Compound, Space group, Functional, Remark, Enthalpy of mixing ΔH_mix from the I-42m end members Zn2SnSe4 and Zn2SnS4 [meV/atom]
Zn2SnSe2S2, "C2, no. 5", PBEsol+U, doubtful: it includes the strain energy of another functional's geometry, 3.741